We ran r2SCAN on the (100) surface of Be₂MgSe₃ (space group Cmc2₁, orthorhombic) and found that its ionisation energy I at the semilocal level is 6.48 eV and its electron affinity χ from a semilocal functional is 2.47 eV.
We ran r2SCAN on the (221) surface of Be₂CuRh (space group P4/mmm, tetragonal) and found that its work function φ is 4.54 eV.